Calculated properties

* AuCa3(1 0 0) surface (Pnma), 7.8 Å thick film: DFT (PBEsol) work function 2.55 eV
* rhombohedral Bi(0001) surface (R-3m), 7.8 Å thick film: DFT (PBEsol) work function 4.18 eV; vs lab value: Bi (R-3m): work function = 4.25 eV (photoelectric)
* half-Heusler PdScSb(1 1 0) surface, 6.7 Å thick film: WC (remark: doubtful) work function 3.80 eV
* NaFeAs, (100) film, about 8 Å thick (on the ordered crystal's own axes): r2SCAN meta-GGA (remark: doubtful) work function 3.33 eV
* Ni2CoSi6(1 0 0) surface (Immm), 3.8 Å thick film: DFT-LDA work function 4.83 eV
* W3Nb2(1 1 0) surface (C2/m), 8.5 Å thick film: DFT (PBEsol) work function 4.37 eV
* rutile VO2(0 0 1) surface, 7.1 Å thick film: vdW-DF2 work function 5.19 eV; vs lab value: VO2 (P21/c): work function = 4.81 eV
* NbTi2CN2(10-10) surface (P-3m1), 10.6 Å thick film: DFT (PBEsol) work function 3.87 eV